{"formula": "step Ir(CH2CHCH2)* + H* ⟶ CH3CHCH2* + Ir* on the Ir(100) slab", "xc": "r2SCAN+rVV10//rev-vdW-DF2", "remark": "the same calculation in rev-vdW-DF2 missed its lab check; the saddle is only one stage's, and another may be higher; DFT didn't follow the whole path; an earlier saddle may be higher", "reaction barrier referenced to the separately adsorbed reactants [eV]": 1.19}
{"formula": "hydroxylated bixbyite Y2O3(111) with 3.1×10¹⁴ cm⁻² bridging OH groups", "case": "reaction O-H* + Y(EtCp)3 → O-Y(EtCp)2* + EtCpH (first ligand exchange), 1.94 nm² cell", "xc": "RPBE//r2SCAN+rVV10", "remark": "r2SCAN+rVV10 missed its lab check on barriers", "transition state energy with respect to the isolated reactants [eV]": 1.61, "ΔE‡_rev (adsorbed products) [eV]": 0.76}
{"formula": "niobium nitride", "sg": "P-6m2, hexagonal", "case": "diffusion of interstitial Ta", "xc": "r2SCAN", "net Bader charge of the Ta atom in the transition state [e]": 1.01, "m_Ta at the TS [μ_B]": 0, "relaxation volume ΔV_rel at the transition state [Å^3]": 28.2, "d_min(Ta-N) at the TS [Å]": 1.93, "d_min(Ta-Nb) at the TS [Å]": 2.24}
{"formula": "oxidative addition RuH2(PF3)3(g) + SiH4(g) → RuH3(SiH3)(PF3)3(g)", "xc": "ωB97M-V on a saddle from the learned potential OrbMol-v2", "remark": "not checked against measurements; DFT didn't confirm this saddle", "electronic energy of the transition state for step 2 of 2 on the singlet pathway relative to the separated reactants [kJ mol⁻¹]": -109.0}
{"formula": "elementary step N2H4* → NH2NH* + H* on the Ru(0001) surface precovered by 1.9 chd nm⁻²", "case": "1.59 nm² cell, chd: 1,3-cyclohexadiene", "xc": "RPBE//rev-vdW-DF2", "remark": "any barrier to entering the layer is left out", "Ea,app (from the gas-phase reactant) [eV]": 0.58}
{"formula": "Si(100) 2×1 with both atoms of every dimer bearing one F", "case": "etch step (*Ge)2(*SiF)SiF + F(g) → Si-F-Si, with the radical bridging the two atoms whose bond has parted (F• breaking the Si-Si dimer bond; Ge in place of two of the site's Si neighbours), 1.18 nm² cell", "xc": "HSE06-D3(BJ)//r2SCAN+rVV10", "remark": "not checked against measurements; its electronic state is in doubt", "reaction energy ΔEr from the isolated reactants to the product [eV]": -3.51}
{"formula": "non-crystalline In–Ga–Zn oxide with [In]:[Ga]:[Zn] = 2:1:1", "case": "In atom (bonded to 7 O; 3.93 Å from the defect) at an O vacancy (charge 0; the missing O was bonded to 3 In and 1 Zn; nearest metals In at 1.8 Å, Zn at 2.1 Å, In at 2.3 Å, In at 2.3 Å and Ga at 3.3 Å)", "xc": "LAK on r2SCAN geometries", "remark": "such values missed their lab check, which had only other elements; a learned potential made the glass; the sign means little, as η is near 1", "indium-115 quadrupolar coupling C_Q [MHz]": 241}
{"formula": "gallium arsenide", "case": "Sn(Ga)-Be(Ga), charge 0, Cs symmetry, local vibrational mode: the highest of 3", "xc": "r2SCAN", "harmonic frequency [1/cm]": 479, "harmonic vibrational frequency (64-site supercell, single k-point) [1/cm]": 487}
{"formula": "magnesium oxide", "case": "point defect Ag(Mg), net spin 1 μB at charge 0 and 0 μB at charge -1", "xc": "r2SCAN", "remark": "such values missed their lab check", "reorganisation energy λ for q = 0, starting at the q = -1 equilibrium geometry [eV]": 1.09, "Huang–Rhys factor S for relaxation in charge state 0 from the geometry of charge state -1": 16, "effective harmonic phonon energy of the q = 0 potential energy curve in the 0/-1 configuration coordinate diagram [meV]": 59, "reorganisation energy λ for q = -1, starting at the q = 0 equilibrium geometry [eV]": 1.23, "Huang–Rhys factor S for relaxation in charge state -1 from the geometry of charge state 0": 18, "effective harmonic phonon energy of the q = -1 potential energy curve in the 0/-1 configuration coordinate diagram [meV]": 61}
{"formula": "adsorbed cyclo[CH(SiI3)CHCHCHCH] on the Si-terminated Mo5Si3(110) surface", "xc": "rev-vdW-DF2", "remark": "this method missed its lab check; some starts fell apart, so it may be short-lived", "adsorbate binding energy (negative = attractive) [eV]": -1.88, "E_form using HI, SiH4, CH4 and H2 gases as references [eV]": 1.93}
{"formula": "amorphous In-Ga-Zn oxide (In:Ga:Zn = 1:1:2)", "case": "Zn atom (bonded to 4 O at 1.90 to 2.03 Å) (the higher in coupling of 2 such), defect-free, quenched sample 8", "xc": "r2SCAN", "remark": "such values missed their lab check; a learned potential made the glass", "⁶⁷Zn NQCC (C_Q) [MHz]": -17.5, "η (EFG)": 0.55}
{"formula": "fluorinated h-La2O3(0001) with F, rearranged, in which 2.5 O/nm² have each become 2 F", "case": "reaction O(surface) + F2(g) → 2 F(surface) + 1/2 O2(g), 1.20 nm² cell", "xc": "HSE06//r2SCAN+rVV10", "remark": "not checked against measurements; a rebuilt layer, which a real surface needn't reach", "mean ΔE_rxn from zero up to this coverage [eV]": -5.23}
{"formula": "calcium fluoride", "sg": "Fm-3m, cubic", "case": "diffusion of interstitial Co, path: the lowest for long-range travel, charge +1", "xc": "HSE06", "remark": "the supercell may bias an open shell's anisotropy; not checked against measurements", "rate of change of the diffusion barrier with equibiaxial tensile strain in the (001) plane, lowest value over orientations [meV/%]": -129, "maximum ∂Em/∂ε_biax over orientations, (001) plane, tensile strain positive [meV/%]": -95, "lowest (signed) strain coefficient of the migration energy among orientations, under uniaxial tension along [110] [meV/%]": -117, "largest (most positive) strain coefficient of the migration energy among orientations, under uniaxial tension along [110] [meV/%]": 68}
{"formula": "β-Ga2O3", "sg": "C2/m", "case": "Fe on Ga's site next to Si on Ga's site, charge +1, spin 5/2, on the Ga site with 4 O at a mean 1.84 Å and the Ga site with 6 O at a mean 2.00 Å, about Cs symmetry, nucleus: O with 2 Ga at 1.84 Å and 1 Fe at 1.96 Å, 1.96 Å from the atom with the most spin", "xc": "HSE06", "smallest-magnitude principal value of the ¹⁷O hyperfine tensor [MHz]": -12.8, "¹⁷O principal hyperfine coupling constant (middle by magnitude) [MHz]": -15.8, "largest-magnitude principal value of the ¹⁷O hyperfine tensor [MHz]": -20.4, "A_iso^core(¹⁷O) [MHz]": 2.85}
{"formula": "In substituting for P near the pseudomorphic In0.5Ga0.5As/InP(001) interface", "case": "5.2 Å into the InP from interface 1, at a site bonded to 4 In", "xc": "HSE06", "remark": "one site in one model; this method missed its lab check", "defect transition level (0/-1) above EV of InP [eV]": 0.93, "E_CBM(InP) − ε(0/-1) [eV]": 0.39}
{"formula": "tantalum disilicide", "sg": "P6222, hexagonal", "case": "free-standing 0.59 nm diameter [2-1-10] nanowire, 9 atoms per repeat, as Ta3Si6, 300 K, current along the wire", "xc": "RPBE on rescaled r2SCAN geometries", "remark": "not checked against measurements; partly reconstructed from the ideal cut", "ballistic conductance G with a rigid -0.2 eV shift of the Fermi level [G₀]": 2.81, "ballistic conductance G with a rigid -0.1 eV shift of the Fermi level [G₀]": 1.48, "ballistic conductance G with a rigid +0.1 eV shift of the Fermi level [G₀]": 1.01, "ballistic conductance G with a rigid +0.2 eV shift of the Fermi level [G₀]": 1.32}